When Mg5Lu in P4/mmm, no. 123 is calculated with hybrid DFT (HSE06), the computed Eg is 0.00 eV.

When Mg2Hg2ZnTe5 in I-4m2, no. 119 is calculated with AM05, the computed Eg is 0.50 eV.

We ran GAM on MgBe2Zn2S5 in R3m, no. 160 and found that its hole eff. mass (directional harmonic avg.) is 0.638 m₀.

We ran hybrid DFT (HSE06) on BiPTe2S4 in P1, no. 1 and found that its computed direct band gap is 1.802 eV.

When Sc6AlN7 in I4/mmm, no. 139 (at 1.5 GPa) is calculated with DFT (r2SCAN), the unit-cell edge length a is 3.155 Å, the lattice parameter c is 30.97 Å, the crystal density is 4.253 g/cc, the average nearest-neighbor distance is 2.163 Å, the shortest Sc nearest-neighbour distance is 2.095 Å and the longest Sc–neighbour distance in the first coordination sphere is 2.303 Å.

When Ni2Cu in P-3m1, no. 164 (-0.75% biaxial strain in the (0001) plane) is calculated with LDA (VWN), the density of states N(E) averaged over approximately EF ± 0.2 eV is 1.356 states/eV per atom, the Fermi velocity averaged over the Fermi surface is 2.468 10⁵ m/s, the spin polarization near EF is -64.63 % and the maximum site-projected spin moment is 0.444 μ_B.

We ran hybrid DFT (HSE06) on Sc4AsSe3 in Cmmm, no. 65 and found that its density of states N(E) averaged over approximately EF ± 0.2 eV is 0.395 states/eV per atom.

When Mo2WRu4Co in C2/m, no. 12 is calculated with PET-OMat-S (machine-learned potential), the V/N is 14.2 Å³/atom.